First-principles data

Task: estimate the HSE result for oxygen vacancy near the a-La2O3/a-SiO2 interface (1.8 Å inside amorphous La2O3 from interface 1, site with 4 bonds to La, E_F set at E_V of amorphous La2O3, exchange with O2 molecules) (remark: one site in one model; the defect moves or rebonds away from this site; not converged with the cell's size; a lower structure may be missing; not checked against measurements).
Answer: formation energy, charge state +2 -2.31 eV

Q: What does r²SCAN give for H_i near the SiO2/GaN(1-100) interface (0.9 Å into the amorphous SiO2 from interface 2, bonded to 1 O at charge +1, bonded to 1 Si at charge -1, Fermi level at the VBM of GaN, against H2 molecules) (remark: one site in one model; its depth differs with its charge; not checked against measurements)?
A: The formation energy, charge state -1 is 3.10 eV.

Task: estimate the rev-vdW-DF2 result for CH2CHCH2 adsorbed on Si-terminated IrSi(011) (axes b < a < c) precovered with 5.1 Cl per nm² (simulation cell of 1.57 nm² in the surface plane) (remark: this method missed its lab check on clean surfaces).
Answer: formation energy with CH4(g) and H2(g) as reference states 2.68 eV and weakening of adsorption relative to the clean surface (positive if weaker) 0.82 eV

Task: estimate the HSE result for Zn on Hf's site near the interface of amorphous HfO2 on amorphous InGaZn4O7 (1.1 Å into the amorphous HfO2 from interface 2, at a site bonded to 6 O, Fermi level at the VBM of amorphous InGaZn4O7, against hcp Zn and hcp Hf) (remark: one site in one model; a hybrid's energy for a metal is a doubtful reference; not checked against measurements).
Answer: formation energy, charge state 0 8.74 eV and formation energy, charge state -1 10.25 eV

Task: estimate the optB88-vdW//rev-vdW-DF2 result for Mo(PF3) on Si-terminated Mo5Si3(110) (remark: the same calculation in rev-vdW-DF2 missed its lab check; a ligand is bound by another atom than usual).
Answer: formation energy referenced to solid Mo and gas-phase HF, PH3 and H2 -1.51 eV

Task: estimate the HISS result for interstitial-type C defect near the boundary of non-crystalline Al2O3 on non-crystalline InGaZn4O7 (5.7 Å into the amorphous InGaZn4O7 from interface 2, bonded to 3 O at charge +4, bonded to 1 In + 2 O at charge +2, Fermi level at the VBM of amorphous InGaZn4O7, against graphite) (remark: one site in one model; includes a wider rearrangement of the stack; not converged with the cell's size; an unsure charge correction; its depth differs with its charge; not checked against measurements).
Answer: formation energy, charge state +4 -9.59 eV

Task: estimate the HISS result for a germanium vacancy (V_Ge) near the interface of SiO2 with (001)-oriented Si0.5Ge0.5 biaxially strained to match silicon (d = 3.3 Å into Si0.5Ge0.5, interface 2, 2 Ge + 2 Si neighbours bonded to the site, E_F at VBM of Si0.5Ge0.5, Ge reference) (remark: one site in one model; a nearby site is lower; a lower state of another sort isn't counted; includes a wider rearrangement of the stack; its rebonding leaves an atom further out short of a bond; not checked against measurements).
Answer: formation energy, charge state -2 6.04 eV

Q: What does RPBE//rev-vdW-DF2 give for atomic N on mixed-terminated (Al/Co) CoAl(110) precovered with 14.3 Al/nm² (simulation cell of 0.91 nm² in the surface plane) (remark: the same calculation in rev-vdW-DF2 missed its lab check on clean surfaces; the surface itself rearranges)?
A: The formation energy with NH3(g) and H2(g) as reference states is -0.40 eV and the weakening of adsorption relative to the clean surface (positive if weaker) is -1.02 eV.

Q: What does r2SCAN+rVV10//rev-vdW-DF2 give for N* on Si/Ti-terminated Ti5Si3(0001) (remark: the same calculation in rev-vdW-DF2 missed its lab check; run without spin, with rev-vdW-DF2's change with spin added; the program warned about an electronic state; an adsorbed atom has sunk below the surface)?
A: The formation energy with NH3(g) and H2(g) as reference states is -3.49 eV.

Q: What does rev-vdW-DF2 give for SiH2Cl on Si-terminated tetragonal WSi2(112) in the presence of preadsorbed oxygen (12.9 × 10¹⁴ atoms/cm²) (simulation cell of 1.24 nm² in the surface plane) (remark: this method missed its lab check on clean surfaces; the surface itself rearranges; may include a further rebuilding of the surface)?
A: The E_form (ref. SiH4(g), HCl(g), H2(g)) is -0.98 eV and the weakening of adsorption relative to the clean surface (positive if weaker) is 0.71 eV.

Q: What does optB88-vdW//rev-vdW-DF2 give for atomic O coadsorbed with 9.0 preadsorbed CO per nm² on Mo(321) (simulation cell of 1.11 nm² in the surface plane) (remark: the same calculation in rev-vdW-DF2 missed its lab check on clean surfaces; the layer rearranges into a higher form than its reference, and a lower one may exist; the layer has a lower arrangement that the search missed; the search may have missed a lower arrangement of the layer)?
A: The formation energy with H2O(g) and H2(g) as reference states is -1.25 eV.

Q: What does DD-PBE0 give for O interstitial in an amorphous In-Zn mixed oxide (In:Zn = 2:1 by moles of metal) (at a site where it rests at charge 0 as a peroxide ion, with O bonded to In at 2.26 Å, In at 2.31 Å, In at 2.34 Å, and O bonded to In at 2.22 Å, In at 2.33 Å, Zn at 2.47 Å, Fermi level at the conduction band minimum, against ½O2) (remark: a learned potential made the glass; not checked against measurements, and a related check on crystals missed; a single hole may be bound too weakly; one site in one model; includes a lasting rearrangement of the glass)?
A: The formation energy of the defect in the -1 charge state is -0.06 eV.